Simulation summary

compound	symmetry	system	method	remark	result
Hf<sub>2</sub>MoZn<sub>2</sub> (100)	Cmmm	5.4 Å thick layer	HSE06 hybrid DFT	doubtful: it includes the strain energy of another functional's geometry	surface energy per unit area 1.78 J/m2
CeGa<sub>6</sub>Pd	P4/mmm	Ge replacing Ga (next to 5 Ga), 1/24 substitution	BEEF-vdW	doubtful: it includes the strain energy of another functional's geometry	substitution energy 0.11 eV
Fr2Ni3S4	Fmmm	neutral Fr interstitial, 36-atom cell, from the pure elements	GGA-PBEsol	-	E<sub>form</sub> 1.53 eV
Ni<sub>2</sub>Sn (10-10)	P6<sub>3</sub>/mmc	11.0 Å thick layer	GGA-PBEsol	-	surface energy per unit area 1.68 J/m2
BrO<sub>4</sub>Tl (001)	Pnma	3.8 Å thick layer	sX-LDA	-	theoretical min. direct gap 5.227 eV
BY	Cmcm	-	r2SCAN meta-GGA	-	lattice parameter a 3.567 Å; length of lattice vector b 12.97 Å; lattice parameter c 3.192 Å
CsRbSeTe	P3m1	neutral Se-on-Te antisite defect, 36-atom supercell, referenced to the pure elements	GGA-PBEsol	-	E<sub>form</sub> -0.16 eV
BaGa<sub>2</sub>In<sub>2</sub>Mg	P-3m1	-	SOGGA11	-	volume 28.6 Å³ per atom